Simulation summary

PBEsol+DMFT at 600 K with a fixed double counting, paramagnetic run on MnFeAlB2 (Cmcm), double counting: fixed, kelvin: 600 finished: energy gap from paramagnetic DMFT = 0.0 eV, DMFT mass enhancement 1/Z = 2.3, γ_DMFT per f.u. = 37.4 mJ/(mol K²), maximum single-axis long-lived local moment of the paramagnetic phase from DMFT = 0.8 μ_B, largest unscreened (instantaneous) local moment along one axis within DMFT = 1.99 μ_B